compound; space group; case; functional; remark; result
alpha-Al₂O₃; -; complex of Ca incorporated on the Al sublattice and F incorporated on the O sublattice, ground-state structure at each charge state q; DD-r2SCAN; not checked against measurements; "relaxation volume in charge state 0 12.4 Å3; dE_f/dε for biaxial strain in the (001) plane, tension positive, q = 0 -408 meV/%; strain derivative of the defect formation energy for uniaxial stress along [100] (tensile strain positive), charge state 0, minimum over defect orientations -162 meV/%; dE_f/dε for uniaxial stress ∥ [100] (ε > 0 in tension, q = 0, max. over orientations) -118 meV/%"
monoclinic HfO2; P21/c; Sn on Hf's site next to W on Hf's site, in its lowest form at each charge; r2SCAN; not checked against measurements; "relaxation volume ΔV_rel of the +1 charge state, Fermi energy at the valence band edge -3.7 Å3; relaxation volume at charge +1, Fermi level at the bottom of the conduction band -2.8 Å3"